Simulation summary

compound & space group & system & method & work function [eV] \\
\hline
Al$_3$CuLa & I4mm, tetragonal & (101) facet, outermost layer a half layer of La, subsurface Al and Al & DFT-r2SCAN & 3.05 \\
Al$_5$Ir$_2$ & P6$_3$/mmc, hexagonal & (10$\bar{1}$0) facet, outermost layer 2 Al, subsurface Al & DFT-r2SCAN & 4.03 \\